Simulation summary

Within transition-state theory on r2SCAN+rVV10 (no better than guessing on published processes), the initial uptake of dicarbonyl(methylcyclopentadienyl)(nitrosyl)molybdenum after the inhibitor bis(dimethylamino)dimethylsilane (100 Pa; a layer with a one-molecule gap in each cell wherever it stays) on W(110) (bare) against a-Si3N4 terminated by NH2 at 4.3 per nm² and NH at 4.3 per nm² (precursor at 10 Pa) (remark: this method missed its lab check on sticking probabilities; first steps on ideal surfaces, not a film's selectivity; one patch of a glass that a learned potential made; the slab has a lower form; this approach missed its lab check on selectivity; uptake on W(110) may be too high) is found to have a log10 of the uptake rate on W(110) over that on Si3N4 (150 °C) of 11.4, a log10 of the uptake rate on W(110) over that on Si3N4 (250 °C) of 10.3 and a log10 of the uptake rate on W(110) over that on Si3N4 (350 °C) of 9.5.